First-principles data

- bare Ir(111) surface, surface Ir atom (bonded to 9 Ir, and to N of the adsorbate; 0.1 Å above the adsorbate-free surface's top heavy atom; one of 3 alike) beside the adsorbed product of the step NMe2* → NMe* + CH3* (earlier: NMe2 is adsorbed alone), surface coverage 0.98 nm⁻²: r²SCAN on r²SCAN+rVV10 geometries (remark: the product may have lower forms) ground-state Bader charge of Ir 0.14 e, Q$_{Bader}$ of Ir (final state, incl. core-hole charge) -0.01 e